DFT results

A Ga atom (bonded to 4 O; 3.60 Å from the defect) at interstitial H (charge -1; as a hydroxyl; nearest metals Ga at 2.3 Å, Zn at 2.5 Å, Zn at 2.6 Å, In at 3.0 Å and Zn at 3.1 Å) in amorphous InGaZnO₄ generated with a cooling rate of 3 K/ps was studied in LAK on r2SCAN geometries (remark: such values missed their lab check; a learned potential made the glass; it may ionize in a larger cell; metals trap two of the electrons, and in HSE06 such forms are almost never as stable as charge +1), where its ⁷¹Ga C_Q equals 20.2 MHz.